Calculated properties

- TaNb7N8 [Fmm2], -3% uniaxial strain along [001]: PBEsol energy relative to the unstrained cell 16.38 meV/atom, uniaxial stress, positive in tension -16.45 GPa
- ErNbMo<sub>4</sub> [F-43m, cubic], uniaxial strain ∥ [110]: -2%: PBEsol calculated band gap 0.00 eV